r²SCAN with semicore states run on amorphous multicomponent oxide with In, Ga and Zn cations in a mole ratio of 1:1:2, O atom (bonded to 1 Ga and 3 Zn at 1.85 to 2.24 Å), defect-free, quenched sample 6 (remark: such values missed their lab check; a learned potential made the glass) finished: ¹⁷O quadrupolar coupling constant C_Q = -2.79 MHz
r²SCAN ΔSCF on r²SCAN+rVV10 geometries run on amorphous InGaZnO4 with a surface OH density of 6.9 nm⁻², O atom (in Cl4HOSi2; bonded to H and Si; donating an H bond to O) of the adsorbed product of the step O-Si(SiCl3)Cl2* + H2O → O-Si(SiCl3)Cl(OH)* + HCl (earlier: Si2Cl6 binds at O-H and loses Cl as HCl; SiCl3 = trichlorosilyl), coverage 0.86 per nm² (remark: not checked against measurements; one small patch, and a learned potential made the glass; the surface is metastable, as it has a lower form; the product may have lower forms) finished: O 1s binding energy shift relative to O bonded to 2 H in gas-phase H2O = -3.11 eV, O 1s CLS in the initial-state approximation, relative to O bonded to 2 H in an isolated H2O molecule = -0.40 eV, electronic relaxation part of the oxygen 1s XPS shift, referenced to O attached to 2 H in H2O vapour = -2.71 eV